Simulation summary

Formula & Symmetry & System & Functional & Remark & Highest Γ-point phonon frequency [cm^-1] \\
\hline
TaNb2VN4 & Pmm2 & +3% (001) biaxial strain, out-of-plane dimension fixed & PET-OMAD-S+D3(BJ) (machine-learned potential) & without LO-TO splitting & 608 \\